{"compound": "Cu2ZnBr4", "space_group": "P-42m", "system": "at 4.5 GPa", "method": "GFN1-xTB (tight binding)", "remark": "doubtful: it relaxed to a cell whose proportions differ from the given one's by over 8%", "lowest Γ-point phonon frequency excluding acoustic modes (imaginary reported as negative) [1/cm]": 46.92}
{"compound": "AgCsAsCl₆", "space_group": "C2", "system": "uniaxially strained by +0.5% along [001]", "method": "GGA-PBEsol", "lowest Γ-point phonon frequency excluding acoustic modes (imaginary reported as negative) [1/cm]": 25.98}